First-principles data

Compound; Case; Method; Remark; Molecular adsorption energy (negative if bound) [eV]
amorphous SiO2 with 4.1 OH per nm²; bis(acetylacetonato)dicarbonylruthenium adsorbed, 1.45 nm² cell; r2SCAN+rVV10; "not checked against measurements; one patch of a glass that a learned potential made; the slab has a lower form"; -1.33
pristine W(110); SiH3(NSi2H6) adsorbed, 1.13 nm² supercell; optB88-vdW//r2SCAN+rVV10; not checked against measurements; -5.37